Calculated properties

Crystal, Symmetry, Method, Result
hexagonal ErHg2, P6/mmm, r²SCAN, V_zz at the Hg nucleus 32.4 ×10²¹ V/m²; quadrupole asymmetry parameter for mercury 0.00; absolute value of eQV_zz/h at the mercury nucleus 304 MHz; highest Hg NQR frequency 152 MHz
trigonal YAlIrO6, P-31c, r²SCAN, V_zz at the Ir nucleus 5.24 ×10²¹ V/m²; quadrupole asymmetry parameter for iridium 0.18; absolute value of eQV_zz/h at the iridium nucleus 103 MHz; highest Ir NQR frequency 52.0 MHz